DFT results

| crystal | method | d_min(adatom–Mo) at the saddle point of the lowest-energy hopping path [Å] | vertical distance above the clean surface's outermost atom at the saddle of the minimum-barrier hop [Å] | Bader charge in the transition state (TS) of the easiest hop [e] | magnitude of the Hirshfeld atomic spin population N↑ − N↓ of the adatom at the easiest hop's saddle point [μ_B] |
|---|---|---|---|---|---|
| single rhodium atom on the (110) face of molybdenum | r2SCAN+rVV10 | 2.38 | 1.87 | -0.61 | 0.00 |